FeSc2RuTe6 in Pm was studied in r²SCAN+rVV10, where its average volume per atom equals 26 Å^3/atom. LiScO2 in R-3m was studied in r²SCAN, where its average volume per atom equals 10 Å^3/atom. the Si2B11P (1 0 -1) surface in Cm was studied in r²SCAN (remark: may be polar), where its surface energy σ equals 2.8 J/m². TiW2Ni in P42/mmc was studied in r²SCAN, where its formation energy per atom equals 0.0 eV per atom. HgGeSb2 in I-42d was studied in r²SCAN, where its formation energy per atom equals 0.1 eV per atom. the LaMnSiB3 (1 1 6) surface in I4/mmm was studied in r²SCAN, where its WF equals 3.7 eV. Within r²SCAN, NiIn4C2 in P-3 (spin polarisation off) is found to have a volumetric mass density of 6.73 g/cm^3, a cohesive energy of 4.26 eV per atom and a total density of states (TDOS) at EF of 0.294 per eV per atom. Within r²SCAN+rVV10, Ni3PdSb3 in P-3m1 is found to have an average volume per atom of 17 Å^3/atom. Within r²SCAN, BiTeF in P3m1 is found to have a volumetric mass density of 7.59 g/cm^3, an energy relative to the most stable decomposition products of 94 meV atom⁻¹ and a cohesive energy of 3.01 eV per atom. Th4AuAs3 in Pm-3m was studied in r²SCAN+rVV10, where its calculated VBM–CBM gap equals 0.0 eV. Sn2SbO6 in P-1 (spin polarisation off) was studied in r²SCAN+rVV10, where its average volume per atom equals 12 Å^3/atom. Within G0W0 from r²SCAN, before the exciton, Ca2ScNbO6 in P21/c is found to have a one-shot GW bandgap before subtracting the exciton binding energy of 5.43 eV. Y6Co13Cu5 in P-3m1 was studied in r²SCAN+DMFT at 600 K with a fixed double counting, paramagnetic, where its Eg (DMFT, paramagnetic) equals 0.0 eV, its largest instantaneous local magnetic moment along one axis from DMFT equals 1.48 Bohr magnetons and its max. long-lived local moment mz (DMFT, PM phase) equals 0.56 Bohr magnetons. Sr3La2Sb4 in P41 was studied in r²SCAN, where its volumetric mass density equals 5.35 g/cm^3, its energy relative to the most stable decomposition products equals 35 meV atom⁻¹ and its cohesive energy equals 3.97 eV per atom. Within r²SCAN, NaMgIrH6 in R-3m is found to have a calculated VBM–CBM gap of 3.9 eV. Within r²SCAN, HgSe2S4 in C2 is found to have a magnetic moment per atom of 0.0 μB/atom. the CuRh2Se4 (1 1 1) surface in Fd-3m was studied in r²SCAN, where its surface energy σ equals 0.8 J/m². AlN in F-43m was studied in r²SCAN+rVV10, where its volumetric mass density equals 3.27 g/cm^3, its energy relative to the most stable decomposition products equals 25 meV atom⁻¹ and its cohesive energy equals 5.92 eV per atom. In the lab, AlN (P63mc) shows a cohesive energy of 267 kcal/mol. In the lab, AlN (point group 6mm, P63mc) shows a density of 3.26 g/cm³. Within r²SCAN, MnOs2B in R3m is found to have a formation energy per atom of -0.1 eV per atom. Within r²SCAN, Co2HfAl in Fm-3m is found to have a volumetric mass density of 9.80 g/cm^3, an energy relative to the most stable decomposition products of -79 meV atom⁻¹, a cohesive energy of 5.41 eV per atom and a total density of states (TDOS) at EF of 0.23 per eV per atom. CaMgCoSnS4 in I-4m2 was studied in r²SCAN, where its highest magnetic moment on any atom equals 2.19 Bohr magnetons, its magnetisation μ0M equals 0.00 T, its magnitude of the spin polarization at the Fermi level equals 0.00 % and its min(E_non-FM) − EFM equals -36 meV per magnetic atom. Within r²SCAN, the MgMn2Ga (1 1 0) surface in I4/mmm is found to have a WF of 3.5 eV. Ca2RuIn in P4/mmm was studied in r²SCAN, where its magnetic moment per atom equals 0.0 μB/atom. YAl3Se6 in P21/c was studied in r²SCAN+rVV10, where its formation energy per atom equals -1.3 eV per atom.